compound, space group, functional, remark, CBM effective mass [m₀]
Cl8PbSrZn2, I-4, GLLB-SC, doubtful, 0.94